{"formula": "HfS2Se2Ti", "sg": "P-3m1, trigonal", "case": "under 6 GPa", "xc": "rVV10", "cell volume per atom [A^3/atom]": 20}
{"formula": "CoFeGe4Mn2Y2", "sg": "C222, orthorhombic", "xc": "HISS", "magnetization M [μ_B/atom]": 1.2}
{"formula": "O12Si2Y5", "sg": "C2/m, monoclinic", "xc": "optB88-vdW", "remark": "doubtful: it includes the strain energy of another functional's geometry", "ΔH_f [eV per atom]": -3.5}
{"formula": "BaGa", "sg": "R-3m, rhombohedral", "case": "+1.5% [11-20] uniaxial strain", "xc": "PET-OMat-S (machine-learned potential)", "remark": "without LO-TO splitting", "highest-frequency Γ mode without LO–TO splitting [cm-1]": 191}
{"formula": "AlNi4Sb", "sg": "F-43m", "xc": "PET-OMat-S (machine-learned potential)", "incompressibility [GPa]": 147}
{"formula": "CaPdTe", "sg": "P-6m2", "xc": "r2SCAN meta-GGA", "density of states N(E) averaged over approximately E_F ± 0.2 eV [states/eV per atom]": 0.188, "average v_F [10⁵ m/s]": 3.833, "direction-averaged Drude plasma frequency [eV]": 1.824, "bare in-plane plasma frequency ω_p,ab [eV]": 1.921, "unscreened plasma frequency along c [eV]": 1.614, "⟨ρλ⟩ (orientational average) [10⁻¹⁶ Ω m²]": 69.32}
{"formula": "Mg2N4SiSn", "sg": "I-42m, tetragonal", "xc": "PET-OMat-S (machine-learned potential)", "cell volume per atom [A^3/atom]": 12}
{"formula": "Cd4HgS5", "sg": "I-4", "xc": "PET-OMAD-S (machine-learned potential)", "Voigt–Reuss–Hill shear modulus [GPa]": 16.45, "E_Hill [GPa]": 45.22, "second-order elastic constant C11 [GPa]": 77.43, "second-order elastic constant C12 [GPa]": 48.19, "second-order elastic constant C13 [GPa]": 53.83, "second-order elastic constant C33 [GPa]": 71.72}
{"formula": "GaGe2Sb", "sg": "I-42d, tetragonal", "case": "under 1.5 GPa", "xc": "HSE06 hybrid DFT", "calculated min. direct gap [eV]": 0.448}
{"formula": "AlAs2Ga4Sb3", "sg": "Imm2, orthorhombic", "xc": "DFT-LDA", "ΔH_f [eV per atom]": -0.2}
{"formula": "HfSe2Te2Ti", "sg": "P3m1, trigonal", "case": "biaxially strained by +2% in the (0001) plane, cell otherwise fixed", "xc": "r2SCAN+rVV10", "remark": "without LO-TO splitting", "highest-frequency Γ mode without LO–TO splitting [cm-1]": 270}
{"formula": "BaNb2O6Pb", "sg": "Fm-3m, cubic", "case": "under 7.5 GPa", "xc": "AM05", "density of states N(E) averaged over approximately E_F ± 0.2 eV [states/eV per atom]": 0.288}